When vacancy-mediated migration of Co in NbSi2 in P6_222, No. 180 (substitutional on the Si site, paired with V_Si) is calculated with RPBE on r2SCAN geometries, the local magnetic moment on Co in the most stable configuration is 0.86 μ_B.
We ran r2SCAN meta-GGA on a pair of substitutional Co and S atoms on the Cu sublattice of Cu in Fm-3m, No. 225 (108-site cell, d_pair = 3.59 Å, site-to-site distance 3.57 Å, 4 host neighbors in common) (remark: a lower filling of the d orbitals may be missing) and found that its Co magnetic moment is 1.89 μ_B and its S magnetic moment is 0.00 μ_B.